Cd5Se4I2 [Pm] was studied in optB86b-vdW, where its volume equals 32 Å³/atom.

Pt7Al [P4/mmm] was studied in DFT (r2SCAN), where its volume equals 15 Å³/atom.